Simulation summary

When the Mn-Co compound MnCo7 (space group Fm-3m) (9 GPa) is calculated with WC, the magnetic moment is 1.18 μB per atom.
We ran MN12-SX on CrAs2 (space group Pnn2) and found that its magnetic moment is 0.00 μB per atom.
When calcium vanadium oxide (Ca2VO4) (space group Pbam) (FM) is calculated with BLYP, the magnetic moment is 0.14 μB per atom.
We ran DFT (PBEsol) on LiMnAs (space group P4/nmm) (+1% biaxial strain in the (100) plane) and found that its magnetic moment is 0.00 μB per atom.
We ran rVV10+SOC on Er1 I1 Se1 (space group Pmmn) (biaxial ε_∥ = +1%, (001) plane) (remark: not the ground state) and found that its magnetic moment is 0.90 μB per atom.
When MnNb2O6 (space group P42/mnm) is calculated with PBEsol+SOC, the magnetic moment is 0.56 μB per atom.
When the Mn-Ru-Rh-Ga compound Mn2Ru5RhGa4 (space group Cm) (biaxial ε_∥ = +2%, (010) plane) is calculated with DFT (PBEsol) (remark: not the ground state), the magnetic moment is 0.43 μB per atom.
When B20 CrGe (space group P213) (3 GPa) is calculated with r2SCAN meta-GGA, the magnetic moment is 0.94 μB per atom.
When bismuth vanadium fluoride (BiV2F9) (space group P321) is calculated with optB88-vdW, the magnetic moment is 0.33 μB per atom.
We ran DFT-LDA on the Ta-W-Co compound Ta2W2Co (space group I4/mmm) (fixed Ta2W2Ru cell) and found that its magnetic moment is 0.00 μB per atom.
We ran DFT (PBEsol) on Co2CuIn2 (space group I4/mmm) and found that its magnetic moment is 0.60 μB per atom.
When Ta2Fe3Co (space group R-3m) (spins parallel) is calculated with MVS, the magnetic moment is 1.39 μB per atom.
We ran DFT (PBEsol) on Bi1 Gd4 N4 Sb1 (space group P4/mmm) (fixed Gd4BiSbO4 cell) and found that its magnetic moment is 2.47 μB per atom.
We ran HSE06 hybrid DFT on Sr2LaFe3O9 (space group P-3m1) (+1% biaxial strain in the (0001) plane) and found that its magnetic moment is 0.87 μB per atom.
We ran HSE06 hybrid DFT on titanium aluminum oxide (TiAlO3) (space group R3m) and found that its magnetic moment is 0.20 μB per atom.
We ran r2SCAN meta-GGA on barium manganese osmium oxide (BaMnOsO6) (space group P312) (biaxial ε_∥ = -1.5%, (0001) plane) and found that its magnetic moment is 0.56 μB per atom.
When Sr2YCo3O8 (space group I4/mcm) is calculated with PBE+U, the magnetic moment is 0.00 μB per atom.
We ran r2SCAN meta-GGA on lanthanum iron iridium silicide (La2FeIr4Si3) (space group P-4m2) (remark: not the ground state) and found that its magnetic moment is 0.26 μB per atom.
When Cu1 O3 Si1 (space group Pmma) (biaxial ε_∥ = -2.4%, (001) plane) is calculated with DFT-LDA (remark: not the ground state), the magnetic moment is 0.20 μB per atom.
When the Zr-Mn compound ZrMn2 (space group Fd-3m) is calculated with WC, the magnetic moment is 0.56 μB per atom.
When TlFeCl6 (space group R-3) (spins parallel) is calculated with r2SCAN meta-GGA, the magnetic moment is 0.62 μB per atom.
We ran HISS on cobalt zinc boride (Co3Zn2B2) (space group Cmmm) (fixed Co3Al2B2 cell) and found that its magnetic moment is 0.55 μB per atom.
When FePd2Cu (space group I4/mmm) (spins 90° spiral) is calculated with WC, the magnetic moment is 0.00 μB per atom.
We ran HSE06 hybrid DFT on Ag2 Ba1 Cu2 Eu1 Ge4 (space group C222) (+2% [001] uniaxial strain, lateral dimensions fixed) and found that its magnetic moment is 0.70 μB per atom.
When F4 Gd3 S2 (space group I4/mmm) (ε_[001] = -1.5%, uniaxial) is calculated with HSE06 hybrid DFT, the magnetic moment is 2.34 μB per atom.
We ran r²SCAN+SOC on the Mo-Co compound MoCo (space group Pm-3m) (fixed TiCo cell) and found that its magnetic moment is 1.20 μB per atom.
When hafnium iron germanide (HfFe6Ge6) (space group P6/mmm) (biaxial ε_∥ = -2.4%, (10-10) plane) is calculated with AM05, the magnetic moment is 0.49 μB per atom.
When the Ru-Co-Ni-Al compound RuCo2NiAl2 (space group P3m1) is calculated with DFT-LDA, the magnetic moment is 0.17 μB per atom.
We ran DFT-LDA on Br2 Cl4 K2 Mn1 (space group I4/mmm) and found that its magnetic moment is 0.33 μB per atom.
We ran DFT-LDA on strontium chromium iron oxide (Sr4CrFeO6) (space group C2/m) and found that its magnetic moment is 0.00 μB per atom.
When Ta2VSnSe8 (space group P3m1) (-1% uniaxial strain along [11-20]) is calculated with optB88-vdW, the magnetic moment is 0.09 μB per atom.
We ran DFT (PBEsol) on Sc2MnPt9 (space group P4/mmm) and found that its magnetic moment is 0.33 μB per atom.